DFT results

When Ti4HfRu [P4/mmm] is calculated with DFT-HSE06, the heat of formation is -0.26 eV atom⁻¹.
When GaAlAsSb [Pmm2] is calculated with DFT-r2SCAN, the heat of formation is -0.36 eV atom⁻¹.
We ran PBEsol+D3 on BaMgTe2 [Pnma] (remark: doubtful: it includes the strain energy of another functional's geometry) and found that its heat of formation is -1.31 eV atom⁻¹.
We ran r²SCAN+rVV10 on MgB2C2 [Pnnm] (remark: doubtful: it includes the strain energy of another functional's geometry) and found that its heat of formation is -0.26 eV atom⁻¹.
We ran DFT-PBEsol on Ir4Ga3Ge [P4/mmm] and found that its heat of formation is -0.31 eV atom⁻¹.
We ran PET-OMAD-S (machine-learned potential) on ZrTi2Os3 [P-3m1] and found that its heat of formation is -0.57 eV atom⁻¹.
We ran r²SCAN+SOC on In2ZrF6 [C2/m] and found that its heat of formation is -3.04 eV atom⁻¹.
When PbSnSeS [Pmm2] is calculated with vdW-DF2, the heat of formation is -0.62 eV atom⁻¹.
When SrAs2S4 [P1] is calculated with AM05 (remark: doubtful: it includes the strain energy of another functional's geometry), the heat of formation is -0.63 eV atom⁻¹.
We ran MS2 on Rb2Te5 [C2/m] (remark: doubtful: it includes the strain energy of another functional's geometry) and found that its heat of formation is -0.59 eV atom⁻¹.
We ran DFT-PBEsol on Ta2Nb2CN3 [Pmm2] and found that its heat of formation is -1.08 eV atom⁻¹.
Experiment gives CuInSe2 (I-42d) a formation enthalpy of -200 kJ/mol. When CuInSe2 [P3m1] is calculated with DFT-HSE06 (remark: doubtful: it includes the strain energy of another functional's geometry), the heat of formation is -0.52 eV atom⁻¹.
We ran DFT-PBEsol on ZrRuAl [Cmcm] and found that its heat of formation is -0.62 eV atom⁻¹.
When Ga3Al2N4As [R3m] is calculated with SevenNet-l3i5 (machine-learned potential) (remark: doubtful: it relaxed to a cell whose proportions differ from the given one's by over 8%), the heat of formation is -0.66 eV atom⁻¹.
We ran rev-vdW-DF2 on LaAgPb [P63mc] and found that its heat of formation is -0.47 eV atom⁻¹.
We ran PBEsol+D3(BJ) on La2S2Te [Immm] (remark: doubtful: it includes the strain energy of another functional's geometry) and found that its heat of formation is -1.91 eV atom⁻¹.
When Cr2Pt [Fd-3m] is calculated with DFT-PBEsol, the heat of formation is -0.06 eV atom⁻¹.
We ran DFT-r2SCAN on NaCu3S2 [P-3m1] and found that its heat of formation is -0.50 eV atom⁻¹.
When In5AsSb4 [Imm2] is calculated with DFT-r2SCAN, the heat of formation is -0.26 eV atom⁻¹.
When Y2ZnAl [Imm2] is calculated with DFT-r2SCAN, the heat of formation is -0.37 eV atom⁻¹.
We ran optB88-vdW on Hf6W3Pd2Au [Cmmm] (remark: doubtful: it includes the strain energy of another functional's geometry) and found that its heat of formation is -0.36 eV atom⁻¹.
When Na2LaBiTe2S2 [P2/m] is calculated with MS2, the heat of formation is -1.17 eV atom⁻¹.
We ran MS-B86bl on CaTlN [P4/nmm] and found that its heat of formation is -0.28 eV atom⁻¹.
We ran PET-OMat-S (machine-learned potential) on Sn2Si2Ge [R3m] and found that its heat of formation is 0.13 eV atom⁻¹.
We ran MACE-MPA-0+D3(BJ) (machine-learned potential) on Ag3TaSSe3 [R3m] and found that its heat of formation is -0.34 eV atom⁻¹.
When Cs2SrZnI2Br4 [I4/mmm] is calculated with MACE-MPA-0 (machine-learned potential), the heat of formation is -1.64 eV atom⁻¹.
We ran DFT-PBEsol on Rb4MgP2 [R-3m] and found that its heat of formation is -0.30 eV atom⁻¹.
When Y2Co3Al [R-3m] is calculated with DFT-r2SCAN, the heat of formation is -0.14 eV atom⁻¹.
We ran DFT-r2SCAN on Au2AgSn2 [P3m1] and found that its heat of formation is -0.02 eV atom⁻¹.
When Zr2TaNb5O12 [P1] is calculated with SevenNet-0 (machine-learned potential), the heat of formation is -2.60 eV atom⁻¹.
We ran DFT-PBEsol on SrTiPt2Sn [I-4m2] and found that its heat of formation is -0.77 eV atom⁻¹.
We ran DFT-r2SCAN on RbYRuH6 [F-43m] and found that its heat of formation is -0.40 eV atom⁻¹.